First-principles data

r2SCAN predicts that beta-LiSn has an elastic constant (C11) of 71.2 GPa, an elastic constant (C12) of 19.8 GPa, an elastic constant (C13) of 23.6 GPa, an elastic constant (C33) of 78.9 GPa, an elastic constant (C44) of 21.7 GPa and an elastic constant (C66) of 8.1 GPa.
r2SCAN predicts that SrZn2GaSi in I4mm has an elastic constant (C11) of 130 GPa, an elastic constant (C12) of 30.7 GPa, an elastic constant (C13) of 36.6 GPa, an elastic constant (C33) of 135 GPa, an elastic constant (C44) of 61.7 GPa and an elastic constant (C66) of 43.3 GPa.